DFT results

NbSc₂NaO₆ (space group No. 146) | DFT-r2SCAN | density: 4.149 g/cm³ | mean distance to the nearest neighbour: 2.021 Å | lattice constant a: 5.380 Å | lattice constant c: 14.46 Å | mean distance from Sc to its 6 nearest neighbours: 2.127 Å
F (space group P63/m), at 1 GPa | r²SCAN+D3(BJ) | volume: 14 Å³/atom
ZnCd₃S₄ (space group No. 156) | DFT-r2SCAN | lowest optical phonon at the zone centre (negative if imaginary): 34.61 cm⁻¹ | mean lattice thermal conductivity at 300 K: 8.203 W/(m K) | lattice thermal conductivity across the c axis at 300 K: 8.491 W/(m K) | lattice thermal conductivity along the c axis at 300 K: 7.627 W/(m K) | mean lattice thermal conductivity at 300 K with a single isotope of each element: 8.511 W/(m K)
HgCu₂SiSe₄ (space group No. 121), -4.5% biaxial strain in the (001) plane, other dimensions held | PBEsol+D3(BJ) | energy relative to the unstrained cell: 51.48 meV/atom | mean in-plane stress, positive in tension: -9.386 GPa
NbTa₃As₄Se₄ (space group No. 6) | MACE-MPA-0 (machine-learned potential) (remark: doubtful: it relaxed to a cell whose proportions differ from the given one's by over 8%) | volume: 19 Å³/atom
TiHfSe₃Te (space group No. 156) | HSE06+D3(BJ) | volume: 23 Å³/atom
rock-salt vanadium(IV) carbide (space group No. 225), +3.38% shear strain between [110] and [001] | DFT-HSE06 | lowest optical phonon at the zone centre (negative if imaginary): 553.2 cm⁻¹
ZnInMg₅ (space group No. 123) | DFT-PBEsol | bulk modulus: 41 GPa
PbAg₂GeCl₆ (space group No. 146) | B3PW91 | calculated band gap: 4.6 eV
Ta3W4Ru (space group Pmm2) | r²SCAN+rVV10 | density of states within about 0.2 eV of the Fermi level: 0.674 states/eV per atom
In3Al2P2As3 (space group R3m), -1% biaxial strain in the (0001) plane | DFT-PBEsol | calculated band gap: 0.4 eV
Cu2SnBr6 (space group R-3), at 2 GPa | vdW-DF2 | lowest optical phonon at the zone centre (negative if imaginary): 49.15 cm⁻¹
Ag2Ga2GeO6 (space group C2/m) | vdW-DF3-opt1 | hole mass (harmonic mean over directions): 1.866 m_e
TiZr₂Ca₃N₆ (space group No. 12) | DFT-HSE06 | calculated band gap: 1.2 eV
Li6AgAuO2 (space group P-6m2) | DFT-HSE06 | lowest optical phonon at the zone centre (negative if imaginary): -48.46 cm⁻¹
MgLi₂Cl₄ (space group No. 65) | WC | bulk modulus: 25 GPa
cubic perovskite MoBaO₃, -3% uniaxial strain along [111], other dimensions held | HSE12s+SOC | lowest optical phonon at the zone centre (negative if imaginary): 152.7 cm⁻¹
CSi₃ (space group No. 156) | HISS+SOC | density of states within about 0.4 eV of the Fermi level: 0.082 states/eV per atom
Sn₂ZrSe₄Te₂ (space group No. 156), +0.75% biaxial strain in the (0001) plane | rVV10 (remark: without LO-TO splitting) | highest zone-center phonon frequency: 218 cm-1
V₂CdTe₄ (space group No. 12), on the lattice of MgV2Te4 | DFT-PBEsol (remark: without LO-TO splitting) | highest zone-center phonon frequency: 250 cm-1
K₂RbBr₃ (space group No. 164) | evGW@r²SCAN | calculated band gap: 7.9 eV
Co₃Si₂ (space group No. 166) | optPBE-vdW | density of states within about 0.2 eV of the Fermi level: 1.015 states/eV per atom | spin polarisation near the Fermi level: -33.73 % | largest spin moment on one atom: 0.242 μB
Hg₅CdTe₆ (space group No. 156), -0.8% uniaxial strain along [0001] | DFT (LDA) | calculated band gap: 0.0 eV
LaPt3Cu2 (space group P6/mmm) | optB88-vdW | density of states within about 0.2 eV of the Fermi level: 0.459 states/eV per atom
BeMg₃O₄ (space group No. 8) | HSE06+BSE | binding energy of the lowest direct exciton: 0.542 eV | energy of the lowest bright exciton: 4.992 eV | refractive index at 589 nm with excitons: 1.787
SrCuIn (space group C2/m) | DFT-HSE06 | density of states within about 0.2 eV of the Fermi level: 0.412 states/eV per atom
AlTi₃C (space group No. 221), +2.4% biaxial strain in the (001) plane | DFT-HSE06 | density of states within about 0.2 eV of the Fermi level: 0.484 states/eV per atom | energy relative to the unstrained cell: 19.50 meV/atom | mean in-plane stress, positive in tension: 8.512 GPa
RbNaZnSe2 (space group I-4m2) | DFT-PBEsol | lowest optical phonon at the zone centre (negative if imaginary): 53.12 cm⁻¹ | mean electronic relative permittivity: 5.456 | mean lattice thermal conductivity at 300 K: 0.608 W/(m K) | lattice thermal conductivity across the c axis at 300 K: 0.696 W/(m K) | lattice thermal conductivity along the c axis at 300 K: 0.434 W/(m K) | mean lattice thermal conductivity at 300 K with a single isotope of each element: 0.609 W/(m K)
ScGe₂SbSe₅ (space group No. 8) | ωB97X | volume: 29 Å³/atom
chalcopyrite-type zinc germanium diphosphide | PET-OMat-S (machine-learned potential) | formation energy: -0.2 eV/atom; vs expt.: formation enthalpy = -96.7 kJ/mol, or -0.251 eV/atom
CuAu-I ordered InGaAs2 (space group P-4m2), +3% uniaxial strain along [001], other dimensions held | DFT-PBEsol | energy relative to the unstrained cell: 6.258 meV/atom | uniaxial stress, positive in tension: 2.688 GPa
HfSrP₂O₈ (space group No. 12) | SOGGA | mean electronic relative permittivity: 3.014 | long-wavelength refractive index (mean over directions): 1.736